Computed values

We ran r2SCAN on interstitial chromium (Cr_i) diffusion in dinickel silicide (Ni2Si) in Pnma (c > a > b) and found that its Bader charge of Cr (at the transition state) is 0.60 e, its magnetic moment of Cr (at the transition state) is 2.29 μB, its relaxation volume (at the transition state) is 21.8 Å³, its shortest Cr-Ni distance (at the transition state) is 2.13 Å and its shortest Cr-Si distance (at the transition state) is 2.19 Å.